DFT results

According to BEEF-vdW, ZrMnGe (space group I4/mmm) (+1.5% uniaxial strain along [001]) has a density of states N(E) averaged over approximately EF ± 0.2 eV of 0.733 states/eV per atom, a spin polarisation near the Fermi level of 1.77 %, a maximum atom-resolved spin moment of 2.254 Bohr magnetons, an elastic strain energy of 2.137 meV/atom and a uniaxial normal stress (compression negative) of 2.714 GPa.

At the AM05 level, MnP-type MoAs (space group Pnma) (-0.75% uniaxial strain along [010]) shows a density of states N(E) averaged over approximately EF ± 0.2 eV of 0.611 states/eV per atom.